DFT results

HfGeO4 (space group I-4m2), with the lattice vectors of TiGeO4; G0W0+BSE; electron–hole binding energy of the lowest direct excitonic state: 0.829 eV; lowest bright exciton energy: 6.052 eV; BSE refractive index at 589 nm: 1.935
tetragonal BaWO4; HSE06+BSE; electron–hole binding energy of the lowest direct excitonic state: 2.078 eV; lowest bright exciton energy: 4.647 eV; BSE refractive index at 589 nm: 1.919; vs measured: refractive index 1.84 (tetragonal, at 1064 nm)
BaAgPO4 (space group P-42c); HSE06+BSE; electron–hole binding energy of the lowest direct excitonic state: 1.442 eV; lowest bright exciton energy: 2.819 eV; spectral reflectance at 589 nm: 6.931 %; index of refraction n for 589 nm light: 1.715
CdZrSi2O7 (space group C2), -1.5% [100] uniaxial strain; G0W0+BSE; electron–hole binding energy of the lowest direct excitonic state: 0.602 eV; lowest bright exciton energy: 5.943 eV; BSE refractive index at 589 nm: 1.839
C4H5IN2O (space group P-1), at a pressure of 2 GPa; HSE06+BSE; electron–hole binding energy of the lowest direct excitonic state: 1.374 eV; lowest bright exciton energy: 3.993 eV; BSE refractive index at 589 nm: 1.996
ZnGaF5 (space group Immm); HSE06+BSE; electron–hole binding energy of the lowest direct excitonic state: 1.688 eV; BSE refractive index at 589 nm: 1.498
elpasolite K2LiAlH6; HSE06+BSE; electron–hole binding energy of the lowest direct excitonic state: 0.621 eV; spectral reflectance at 589 nm: 12.20 %; index of refraction n for 589 nm light: 2.074
C6N4 (space group P2_1/c), +1.6% biaxial strain parallel to (010); HSE06+BSE; electron–hole binding energy of the lowest direct excitonic state: 0.759 eV; lowest bright exciton energy: 2.304 eV
SrCa2Sc4O9 (space group R32); G0W0+BSE; electron–hole binding energy of the lowest direct excitonic state: 0.979 eV; lowest bright exciton energy: 4.791 eV; BSE refractive index at 589 nm: 1.997
KInO2 (space group R-3m); HSE06+BSE; electron–hole binding energy of the lowest direct excitonic state: 0.539 eV; BSE refractive index at 589 nm: 2.050
ilmenite-type ZnTiO3 (space group R-3); HSE06+BSE; electron–hole binding energy of the lowest direct excitonic state: 0.415 eV; lowest bright exciton energy: 4.463 eV; BSE refractive index at 589 nm: 2.395
gamma-glycine (C2H5NO2), at a pressure of 2 GPa; HSE06+BSE; electron–hole binding energy of the lowest direct excitonic state: 3.232 eV; BSE refractive index at 589 nm: 1.688
C10H8N2 (space group P21/c); G0W0+BSE; electron–hole binding energy of the lowest direct excitonic state: 1.361 eV; lowest bright exciton energy: 4.187 eV; BSE refractive index at 589 nm: 1.762
CH4 (space group I-43m); HSE06+BSE; electron–hole binding energy of the lowest direct excitonic state: 2.010 eV; lowest bright exciton energy: 7.441 eV; BSE refractive index at 589 nm: 1.519
LiYTi2O6 (space group R3), +0.5% [11-20] uniaxial strain; HSE06+BSE; electron–hole binding energy of the lowest direct excitonic state: 0.684 eV; lowest bright exciton energy: 4.299 eV; BSE refractive index at 589 nm: 2.410
BTe (space group Fmm2), [010], [100] shear strain component = +1.12%; HSE06+BSE; electron–hole binding energy of the lowest direct excitonic state: 0.315 eV; BSE refractive index at 589 nm: 3.336
C6H18Si2S (space group C2/c); HSE06+BSE; electron–hole binding energy of the lowest direct excitonic state: 1.432 eV; lowest bright exciton energy: 4.844 eV; BSE refractive index at 589 nm: 1.735
SbH3 (space group Ama2); HSE06+BSE; electron–hole binding energy of the lowest direct excitonic state: 0.533 eV; lowest bright exciton energy: 3.501 eV; BSE refractive index at 589 nm: 2.340
Ca3Ga2O6 (space group I4/mmm), +2% [100] uniaxial strain; G0W0+BSE; electron–hole binding energy of the lowest direct excitonic state: 0.597 eV; lowest bright exciton energy: 3.315 eV; absorption edge at α = 10 μm⁻¹: 3.275 eV; spectral reflectance at 589 nm: 11.18 %; index of refraction n for 589 nm light: 2.005
C3H9ClPb (space group P2_1/m), at a pressure of 4 GPa; HSE06+BSE; electron–hole binding energy of the lowest direct excitonic state: 0.734 eV; lowest bright exciton energy: 4.595 eV; BSE refractive index at 589 nm: 2.002
Ca2WSeO8 (space group P2/c); HSE06+BSE; electron–hole binding energy of the lowest direct excitonic state: 1.490 eV; lowest bright exciton energy: 4.894 eV; BSE refractive index at 589 nm: 1.939
H8N2ClF (space group F-43m); HSE06+BSE; electron–hole binding energy of the lowest direct excitonic state: 1.032 eV; lowest bright exciton energy: 6.061 eV; BSE refractive index at 589 nm: 1.667
ordered W0.5Mo0.5O3 (space group R3m), (0001) biaxial strain, ε∥ = -1.5%, ε⊥ = 0; HSE06+BSE; electron–hole binding energy of the lowest direct excitonic state: 0.512 eV; BSE refractive index at 589 nm: 2.461
tetragonal CaTiO3 perovskite; HSE06+BSE; electron–hole binding energy of the lowest direct excitonic state: 0.491 eV; BSE refractive index at 589 nm: 2.474; vs measured: CaTiO3 (perovskite, orthorhombic, Pnma): refractive index 2.3 (single crystal, at 589 nm, mean of the principal indices)
orthorhombic tridymite (SiO2) (space group C222_1), +1.6% biaxial strain parallel to (010); HSE06+BSE; electron–hole binding energy of the lowest direct excitonic state: 1.395 eV; BSE refractive index at 589 nm: 1.526; vs measured: unstrained SiO2 (quartz, P3121): refractive index 1.544 (at 589 nm, birefringent); unstrained SiO2 (α-quartz, P3121): exciton binding energy 0.6 eV (single crystal, approximate, absorption edge minus first exciton peak)
Rb2TlBr3 (space group Immm), with the lattice vectors of K2TlBr3; HSE06+BSE; electron–hole binding energy of the lowest direct excitonic state: 0.893 eV; lowest bright exciton energy: 3.600 eV; BSE refractive index at 589 nm: 2.152
Li2MgCl4 (space group Cmmm), on the lattice of Li2MgBr4; HSE06+BSE; electron–hole binding energy of the lowest direct excitonic state: 0.927 eV; lowest bright exciton energy: 5.675 eV; BSE refractive index at 589 nm: 1.789
C10H10O4Se2 (space group P-1), on the lattice of C10H10O4S2; HSE06+BSE; electron–hole binding energy of the lowest direct excitonic state: 1.099 eV; lowest bright exciton energy: 2.834 eV; BSE refractive index at 589 nm: 2.036
C3H5NTe2 (space group P-1); G0W0+BSE; electron–hole binding energy of the lowest direct excitonic state: 1.178 eV; lowest bright exciton energy: 3.323 eV; BSE refractive index at 589 nm: 2.094
SO3 (space group P21/c), -1% uniaxial strain along [001]; HSE06+BSE; electron–hole binding energy of the lowest direct excitonic state: 2.187 eV; lowest bright exciton energy: 5.851 eV; BSE refractive index at 589 nm: 1.706
AlCl3 (space group C2/c), at a pressure of 2 GPa; HSE06+BSE; electron–hole binding energy of the lowest direct excitonic state: 0.923 eV; lowest bright exciton energy: 4.748 eV; BSE refractive index at 589 nm: 1.894; vs measured: AlCl3 (C2/m) at ambient pressure: refractive index 1.56 (at 589 nm)
Rb2LiAsF6 (space group Fm-3m), -2.4% [001] uniaxial strain; HSE06+BSE; electron–hole binding energy of the lowest direct excitonic state: 1.573 eV; lowest bright exciton energy: 4.697 eV; BSE refractive index at 589 nm: 1.685